{"compound": "LiNaK2O2", "space_group": "#72", "method": "HSE06", "calculated band gap [eV]": 4.3}
{"compound": "Na3Tl2InO6", "space_group": "C2/m", "method": "r2SCAN", "bulk over shear modulus": 1.88, "longitudinal sound speed [km/s]": 4.68, "transverse sound speed [km/s]": 2.61, "mean sound speed [km/s]": 2.91, "Debye temperature [K]": 367, "minimum lattice thermal conductivity [W/(m K)]": 0.99}
{"compound": "Cu2LiF4", "space_group": "#11", "method": "r2SCAN", "electron mass (at 2° from [10−1]) [m_e]": 3.3}
{"compound": "Os2CoBa4O12", "space_group": "#166", "method": "r²SCAN+U", "field gradient Vzz (Co) [×10²¹ V/m²]": 9.31, "field gradient's asymmetry (Co)": 0.00, "quadrupole coupling size (Co) [MHz]": 94.6, "highest NQR line (Co) [MHz]": 20.3}
{"compound": "HfCrCo", "space_group": "Imma", "method": "r2SCAN", "energy of formation [eV per atom]": -0.1}
{"compound": "Mn2CuCl6", "space_group": "#12", "method": "r²SCAN+U+rVV10", "energy of formation [eV per atom]": -1.3}
{"compound": "SnBiCsS3", "space_group": "#11", "method": "r²SCAN+rVV10", "nearest neighbours (Sn–S) [Å]": 2.52, "nearest neighbours (Bi–S) [Å]": 2.74, "nearest neighbours (Cs–S) [Å]": 3.50}
{"compound": "Ba4B8TeO19", "space_group": "#9", "method": "r2SCAN", "field gradient Vzz (Te) [×10²¹ V/m²]": 9.38, "field gradient's asymmetry (Te)": 0.38}